First-principles data

Sc4Rh2Ga (space group R-3m) was studied in r2SCAN, where its mean density of states in a window of roughly ±0.4 eV centred on EF equals 0.549 states/eV per atom.